DFT results

MnSbF9 [P-3, #147]
functional: r2SCAN+rVV10
shear modulus: 17 GPa
Young's modulus: 40 GPa